diamond cubic Si, Fe_i center, charge 0, spin 1, about Td symmetry, nucleus: Si with 4 Si at 2.34 to 2.38 Å and 1 Fe at 2.40 Å, 2.4 Å from the atom with the most spin, mean of 4 alike
functional: PBEsol on HSE06 geometries
Voronoi spin population of the atom: 0.046 electrons

4H-SiC (space group P63mc), N_i–N_i pair, 4H polytype, charge +1, spin 1/2, about C1 symmetry, nucleus: C with 4 Si at 1.79 to 1.91 Å, 2.79 Å from the atom with the most spin
functional: r2SCAN on HSE06 geometries
remark: this charge is never the stable one
Voronoi spin population of the atom: 0.033 electrons

monoclinic HfO2 (space group P21/c), vacancy of O, charge -2, spin 1, on the O site with 4 Hf at a mean 2.20 Å, about C1 symmetry, nucleus: Hf with 6 O at 2.10 to 2.26 Å, with the most spin
functional: DD-PBE0 on HSE06 geometries
remark: the ground state is unsure
Voronoi spin population of the atom: 0.364 electrons